Al$_{2}$Cu$_{3}$Ti(10-10) surface (space group P6$_{3}$/mmc), 10.6 Å film
functional: GGA-PBEsol
density of states within about 0.2 eV of the Fermi level: 0.618 states/eV per atom

NbYAsO (space group P4/nmm)
functional: TM
density of states within about 0.2 eV of the Fermi level: 0.528 states/eV per atom

Mo$_{2}$Ti$_{3}$WC$_{6}$(100) surface (space group C2/m), 13.7 Å film
functional: vdW-DF3-opt2
density of states within about 0.2 eV of the Fermi level: 0.402 states/eV per atom

GaAu$_{2}$Mg$_{3}$Ca$_{2}$(010) surface (space group Cm), 8.7 Å film
functional: HSE06 hybrid DFT
remark: doubtful
density of states within about 0.2 eV of the Fermi level: 0.475 states/eV per atom

TiMo3 (space group Cmmm), (010) surface, 11.2 Å film
functional: HSEsol
density of states within about 0.2 eV of the Fermi level: 0.758 states/eV per atom

IrCaB(100) surface (space group C2/m), 3.5 Å film
functional: r2SCAN meta-GGA
remark: doubtful
density of states within about 0.2 eV of the Fermi level: 0.425 states/eV per atom

In3Sb2 (space group P-3m1), (10-10) surface, 12.7 Å film
functional: r2SCAN meta-GGA
remark: doubtful
density of states within about 0.2 eV of the Fermi level: 0.312 states/eV per atom

In$_{2}$ZnZr$_{3}$(110) surface (space group P4/mmm), 4.4 Å film
functional: HSE06 hybrid DFT
density of states within about 0.2 eV of the Fermi level: 1.203 states/eV per atom

TcCs$_{2}$F$_{6}$ (space group P-3m1)
functional: GGA-PBEsol
remark: doubtful: the average over energy may be far from the value at the Fermi level itself, and can even change the other way
density of states within about 0.2 eV of the Fermi level: 1.817 states/eV per atom

Mo$_{2}$WV$_{2}$(10-11) surface (space group R-3m), 10.8 Å film
functional: SCAN+rVV10
density of states within about 0.2 eV of the Fermi level: 0.806 states/eV per atom

pyrite-type rhodium(IV) oxide(001) surface, 14.4 Å film
functional: GGA-PBEsol
density of states within about 0.2 eV of the Fermi level: 0.814 states/eV per atom

niobium hemicarbide (Nb$_{2}$C) (space group P-3m1)
functional: GGA-PBEsol
density of states within about 0.2 eV of the Fermi level: 0.478 states/eV per atom

SnIn$_{2}$Ag$_{2}$ (space group P4/mbm)
functional: PBEsol+D3(BJ)
remark: doubtful
density of states within about 0.2 eV of the Fermi level: 0.466 states/eV per atom

Hf$_{2}$CN (space group P4/nmm)
functional: AM05
density of states within about 0.2 eV of the Fermi level: 0.183 states/eV per atom

BaGeAs, (11-20) film, about 9 Å thick, with P for the outermost As
functional: GGA-PBEsol
density of states within about 0.2 eV of the Fermi level: 0.355 states/eV per atom

GdPdAl (space group P-62m)
functional: HSE06 hybrid DFT
density of states within about 0.2 eV of the Fermi level: 0.492 states/eV per atom
spin polarisation near the Fermi level: 9.29 %
largest spin moment on one atom: 7.176 μB

TaSi(001) surface (space group P2$_{1}$3), 7.5 Å film
functional: GGA-PBEsol
density of states within about 0.2 eV of the Fermi level: 0.515 states/eV per atom

Al$_{2}$CuPd$_{6}$(001) surface (space group Fmmm), 12.1 Å film
functional: HSE06 hybrid DFT
density of states within about 0.2 eV of the Fermi level: 0.213 states/eV per atom

SrCa3Zn (space group Cm), (010) surface, 6.2 Å film
functional: HSE12s
density of states within about 0.2 eV of the Fermi level: 1.031 states/eV per atom

Nb5W4Al (space group P4/mmm), (101) surface, 9.5 Å film
functional: r2SCAN meta-GGA
density of states within about 0.2 eV of the Fermi level: 0.775 states/eV per atom

TaNb6 (space group I4/mmm), (100) surface, 8.2 Å film
functional: r2SCAN meta-GGA
density of states within about 0.2 eV of the Fermi level: 0.895 states/eV per atom

Au$_{5}$Sc (space group C2/m)
functional: MS1
density of states within about 0.2 eV of the Fermi level: 0.363 states/eV per atom

In$_{3}$NiMg$_{3}$Ge$_{2}$(10-10) surface (space group P-62m), 12.5 Å film
functional: r2SCAN meta-GGA
density of states within about 0.2 eV of the Fermi level: 0.309 states/eV per atom

Mg2Y2Cu (space group Ibam)
functional: BEEF-vdW
density of states within about 0.2 eV of the Fermi level: 0.800 states/eV per atom

Zr2AgAl (space group I4/mmm), (100) surface, 8.6 Å film
functional: r2SCAN meta-GGA
density of states within about 0.2 eV of the Fermi level: 0.973 states/eV per atom

Fe$_{2}$Ba$_{2}$OSe$_{2}$F$_{2}$(100) surface (space group I4/mmm), 8.2 Å film
functional: r2SCAN meta-GGA
density of states within about 0.2 eV of the Fermi level: 0.132 states/eV per atom
spin polarisation near the Fermi level: -99.76 %
largest spin moment on one atom: 3.586 μB

Sn$_{3}$AsTe$_{2}$(110) surface (space group I4/mmm), 6.1 Å film
functional: GGA-PBEsol
remark: doubtful
density of states within about 0.2 eV of the Fermi level: 0.448 states/eV per atom

Cu$_{7}$Ni$_{2}$ (space group P-31m)
functional: DFT-LDA
density of states within about 0.2 eV of the Fermi level: 0.520 states/eV per atom

Ni$_{4}$Co$_{3}$Fe$_{2}$(001) surface (space group C2/m), 10.5 Å film
functional: r²SCAN+rVV10
density of states within about 0.2 eV of the Fermi level: 0.690 states/eV per atom
spin polarisation near the Fermi level: -68.30 %
largest spin moment on one atom: 3.216 μB

NbTi$_{2}$C, (100) film, about 10 Å thick (on the ordered crystal's own axes)
functional: GGA-PBEsol
density of states within about 0.2 eV of the Fermi level: 1.049 states/eV per atom

GaScMg (space group P6$_{3}$/mmc)
functional: optB88-vdW
density of states within about 0.2 eV of the Fermi level: 0.244 states/eV per atom

MnRh3Pt (space group P21/m), (010) surface, 3.8 Å film
functional: r2SCAN meta-GGA
remark: not the ground state; doubtful
density of states within about 0.2 eV of the Fermi level: 0.981 states/eV per atom
spin polarisation near the Fermi level: 33.68 %
largest spin moment on one atom: 4.315 μB